formula & symmetry & theory & result \\
\hline
MnCo₂Ga₃ & P4/mmm, tetragonal & DFT (r2SCAN) & hyperbolic bandwidth 0.00 eV; chroma 3; CIELAB L* 74; a* value 0.00; b* (yellowness/blueness) 3; minimum plasma energy over polarizations 3.27 eV \\
Y₃GaC & Pm3̄m, cubic & DFT (r2SCAN) & hyperbolic bandwidth 0.00 eV; chroma 8; CIELAB L* 73; a* value 3; b* (yellowness/blueness) -7; planar-surface α_s 54 % \\
Tb3Ni2Ga9 & Immm & DFT (r2SCAN) & hyperbolic bandwidth 0.00 eV; chroma 2; CIELAB L* 79; a* value 0.00; b* (yellowness/blueness) 1.9; minimum plasma energy over polarizations 2.65 eV \\
Sc₄Os₇Ge₆ & Im3̄m, cubic & DFT (r2SCAN) & hyperbolic bandwidth 0.00 eV; chroma 4; CIELAB L* 74; a* value 4; b* (yellowness/blueness) -2; minimum plasma energy over polarizations 2.43 eV \\
Ru₃Sn₇ & Im3̄m, cubic & DFT (r2SCAN) & hyperbolic bandwidth 0.00 eV; chroma 8; CIELAB L* 72.9; a* value -4; b* (yellowness/blueness) -7; minimum plasma energy over polarizations 2.79 eV \\
ZrNbSb & Pnma, orthorhombic & DFT (r2SCAN) & hyperbolic bandwidth 0.00 eV; chroma 4; CIELAB L* 77.1; a* value 0.00; b* (yellowness/blueness) 4; minimum plasma energy over polarizations 2.63 eV \\
Y₆CoBi₂ & Imm2, orthorhombic & r2SCAN+rVV10 & hyperbolic bandwidth 0.00 eV; chroma 5; CIELAB L* 70; a* value 5; b* (yellowness/blueness) -1; minimum plasma energy over polarizations 1.02 eV \\
DySb & Fm-3m & DFT (r2SCAN) & hyperbolic bandwidth 0.00 eV; chroma 1; CIELAB L* 68; a* value 0.00; b* (yellowness/blueness) 1; minimum plasma energy over polarizations 2.35 eV \\
Hf9Re4As & P63/mmc & DFT (r2SCAN) & hyperbolic bandwidth 0.00 eV; chroma 3; CIELAB L* 76.8; a* value -3; b* (yellowness/blueness) -1; minimum plasma energy over polarizations 1.75 eV \\
NiCr₂Te₄ & Fd3̄m, cubic & DFT (r2SCAN) & hyperbolic bandwidth 0.00 eV; chroma 10; CIELAB L* 65; a* value 0.00; b* (yellowness/blueness) -10; minimum plasma energy over polarizations 2.75 eV \\
NaIn₂Ga & P4/mmm, tetragonal & r2SCAN+rVV10 & hyperbolic bandwidth 0.00 eV; chroma 1; CIELAB L* 95; a* value 0.00; b* (yellowness/blueness) 1; minimum plasma energy over polarizations 8.79 eV \\
Zr2CuGeSi3 & Cmcm & DFT (r2SCAN) & hyperbolic bandwidth 0.00 eV; chroma 2; CIELAB L* 78; a* value -1; b* (yellowness/blueness) 1; minimum plasma energy over polarizations 2.17 eV \\